K2SCl6 in C2/m, Bi substituting for S, 1 in 4 / DFT (r2SCAN) / theoretical largest gap near E<sub>F</sub>: 1.606 eV / theoretical highest occupied to lowest unoccupied eigenvalue gap: 0.245 eV
WMo3Se4Te4, neutral Te vacancy (site 2 of 4) in a sheet, 72-atom cell / rMS-RPBEl / theoretical largest gap near E<sub>F</sub>: 1.042 eV / theoretical highest occupied to lowest unoccupied eigenvalue gap: 1.042 eV